Computed values

In2AlGaO6 (R3), +2.4% biaxial strain in the (0001) plane
functional: DFT (PBE)
E_strain: 14.27 meV per atom
average in-plane stress (σxx + σyy)/2 (tensile > 0): 8.501 GPa

arsenopyrite (iron arsenic sulfide), shear strain of +2.25% between the [100] and [010] directions
functional: PET-MAD-S 1.6 (machine-learned potential)
E_strain: 2.672 meV per atom
shear component of the stress tensor: 2.694 GPa

monoclinic ordered NiGe0.25Si0.75 (Pm, No. 6), shear strain of +1.12% between the [001] and [100] directions
functional: PET-OMat-S (machine-learned potential)
E_strain: 0.562 meV per atom
shear component of the stress tensor: 1.294 GPa

rhombohedral ordered CoGe0.25Si0.75 (R3, No. 146), under uniaxial strain of -1% in the [1-100] direction
functional: DFT (PBE)
E_strain: 1.033 meV per atom
σ (uniaxial, tension positive): -2.787 GPa

silver indium iodide (AgInI2), sheet, uniaxial strain of -1.6% parallel to the shortest primitive vector
functional: DFT (PBE)
E_strain: 0.649 meV per atom
2D uniaxial stress σ (positive in tension): -0.191 N/m

rhombohedral ordered KCl0.5Br0.5 (R-3m, No. 166), (0001) in-plane biaxial strain of -3%, no out-of-plane cell relaxation
functional: r2SCAN+rVV10
E_strain: 9.159 meV per atom
average in-plane stress (σxx + σyy)/2 (tensile > 0): -1.480 GPa

alpha-quartz silica, (0001) in-plane biaxial strain of +1%, no out-of-plane cell relaxation
functional: non-SCC DFTB (tight binding)
E_strain: 0.572 meV per atom
average in-plane stress (σxx + σyy)/2 (tensile > 0): 0.733 GPa

tetragonal Ti-W-Co compound TiWCo6 (P4/mmm, No. 123), (001) in-plane biaxial strain of +2.25%, no out-of-plane cell relaxation
functional: DFT (PBE)
remark: doubtful
E_strain: 18.36 meV per atom

zinc-blende boron phosphide, +1.2% biaxial strain parallel to (110)
functional: DFT-LDA
E_strain: 4.009 meV per atom
average in-plane stress (σxx + σyy)/2 (tensile > 0): 5.288 GPa

cubic manganese aluminum carbide (Mn3AlC) (Pm-3m, No. 221), -2.4% strain along the [110] axis, no transverse cell relaxation
functional: MACE-MPA-0 (machine-learned potential)
E_strain: 6.005 meV per atom
σ (uniaxial, tension positive): -7.166 GPa

Ba2BiTaO6 (R-3), +2% uniaxial strain along [1-100]
functional: MACE-MPA-0 (machine-learned potential)
remark: doubtful: the cells may differ in a second way, such as a distortion that only some of them made, so their differences needn't come from the stated change
E_strain: 1.909 meV per atom
σ (uniaxial, tension positive): 2.383 GPa

orthorhombic lanthanum dititanate (Cmc21, No. 36), shear strain of +1.2% between the [010] and [100] directions
functional: r2SCAN meta-GGA
E_strain: 0.448 meV per atom
shear component of the stress tensor: 0.906 GPa

orthorhombic ordered Ba0.5Sr0.5TiO3 (Amm2, No. 38), -1.2% biaxial strain parallel to (001)
functional: SevenNet-l3i5+D3(BJ) (machine-learned potential)
E_strain: 3.809 meV per atom
average in-plane stress (σxx + σyy)/2 (tensile > 0): -4.122 GPa

alpha-BaO8P2Sn, under uniaxial strain of -3% in the [010] direction
functional: DFT (PBE)
E_strain: 6.246 meV per atom
σ (uniaxial, tension positive): -4.423 GPa

Ga6P4SbAs (Pm), -3.6% biaxial strain in the (001) plane, other dimensions held
functional: GFN1-xTB (tight binding)
E_strain: 33.48 meV per atom
average in-plane stress (σxx + σyy)/2 (tensile > 0): -6.877 GPa

orthorhombic Sc-Fe-Rh compound ScFeRh (Imma, No. 74), -1.5% biaxial strain parallel to (001)
functional: PET-OMat-S (machine-learned potential)
E_strain: 3.496 meV per atom
average in-plane stress (σxx + σyy)/2 (tensile > 0): -2.395 GPa

tetragonal ordered In0.5Ga0.5N (P-4m2, No. 115), -1% biaxial strain parallel to (001)
functional: SevenNet-0 (machine-learned potential)
E_strain: 1.549 meV per atom
average in-plane stress (σxx + σyy)/2 (tensile > 0): -1.768 GPa

zinc-blende CdTe (F-43m), +3.6% uniaxial strain along [001], other dimensions held
functional: B3LYP+D3(BJ)
remark: doubtful: it includes the strain energy of another functional's geometry
E_strain: 4.961 meV per atom

TiB (Pnma), -0.8% biaxial strain in the (001) plane
functional: PET-OMAD-S (machine-learned potential)
E_strain: 1.935 meV per atom
average in-plane stress (σxx + σyy)/2 (tensile > 0): -3.738 GPa

K2NiF4-type barium orthoplumbate, shear strain of +1.8% between the [001] and [110] directions
functional: DFT (PBE)
E_strain: 0.706 meV per atom
shear component of the stress tensor: 0.682 GPa

rhombohedral C6Si5Sn (R3, No. 146), +1.6% biaxial strain parallel to (0001)
functional: MACE-MPA-0 (machine-learned potential)
E_strain: 8.496 meV per atom
average in-plane stress (σxx + σyy)/2 (tensile > 0): 7.150 GPa

A15 Cr3Ge, under uniaxial strain of -2% in the [110] direction
functional: PET-OMAD-S (machine-learned potential)
E_strain: 4.925 meV per atom
σ (uniaxial, tension positive): -6.948 GPa

SrC2N2Se2 (C2/c), -2.4% uniaxial strain along [001]
functional: DFT (PBEsol)
E_strain: 1.517 meV per atom
σ (uniaxial, tension positive): -0.955 GPa

YMn2O4 (C2/c), +2% biaxial strain in the (001) plane
functional: SevenNet-0 (machine-learned potential)
remark: not the ground state
E_strain: 5.629 meV per atom
average in-plane stress (σxx + σyy)/2 (tensile > 0): 3.292 GPa